{"compound": "SrAuScTe3", "space_group": "P2_1/m, No. 11", "method": "HSE06 hybrid DFT", "computed least direct gap [eV]": 0.85, "computed band gap with spin-orbit coupling [eV]": 0.55, "computed least direct gap with spin-orbit coupling [eV]": 0.74}